First-principles data

* organosilica glass (SiCOH) with Si:CH3 = 3:2 (model composition Si27C18O45H54), one CO2 molecule, lowest-energy interstitial site of one cell, centre 2.52 Å from the nearest pristine host atom, shortest contact with the host O···H 2.55 Å, static configuration: r²SCAN+rVV10 (remark: the glass is a bond-switching model) net molecular charge (Bader) -0.03 e, maximum bond length in the molecule 1.169 Å, largest atomic displacement u_max (glass atoms only) 1.73 Å, glass strain energy 0.07 eV
* normal-density SiO2 continuous random network generated by bond switching, one CO molecule, transition-state structure in the ring of 8 Si and 8 O forming one cell's limiting constriction, whose centre lies 2.01 Å from the nearest atom of the undistorted network, shortest contact 2.48 Å from guest C to host O: r²SCAN+rVV10 (remark: the glass is a bond-switching model) net molecular charge (Bader) -0.02 e, length of the intramolecular bond (r_intra) 1.140 Å, largest atomic displacement u_max (glass atoms only) 0.51 Å, glass strain energy 0.48 eV